{"formula": "ordered PtSn0.5Si0.5S", "sg": "P2_1", "xc": "OFR2", "mixing energy relative to PtSiS and PtSnS in the Pca21 structure [meV per atom]": 43.27}
{"formula": "ordered PtSn0.25Si0.75S", "sg": "P1", "xc": "LAK", "remark": "doubtful: it includes the strain energy of another functional's geometry", "mixing energy relative to PtSiS and PtSnS in the Pca21 structure [meV per atom]": 37.25}